r2SCAN gives trigonal Hf3NbC2Si2 (P3m1) (remark: doubtful: two programs disagree under PBEsol) an extinction coefficient at 589 nm of 2.588. PBEsol predicts that Pb3MgS4 (Cmmm) (remark: doubtful: two programs disagree under PBEsol) has an extinction coefficient at 589 nm of 0.948. B3LYP gives orthorhombic CdHg3MgSe5 (Imm2) (at p = 4.5 GPa) (remark: doubtful) an extinction coefficient at 589 nm of 0.457 and a refractive index at 193 nm of 2.484. SCAN predicts that tetragonal Tl4CdHgSi2Te8 (P-42m) (remark: doubtful) has an extinction coefficient at 589 nm of 0.904. HSE06 predicts that orthorhombic Ag2HgSnS2Se2 (Fmm2) (remark: doubtful) has an extinction coefficient at 589 nm of 0.587. r2SCAN gives Cd3PbS3Se (P4/mmm) (on the lattice of Cd3HgS3Se) (remark: doubtful) an extinction coefficient at 589 nm of 0.546. HSE06 gives Sr2Ca2AsBiO (I4mm) (+1.5% biaxial strain in the (110) plane) (remark: doubtful) an extinction coefficient at 589 nm of 0.210. PBEsol predicts that orthorhombic In5GaP3Sb3 (Pmm2) (remark: doubtful) has an extinction coefficient at 589 nm of 1.271.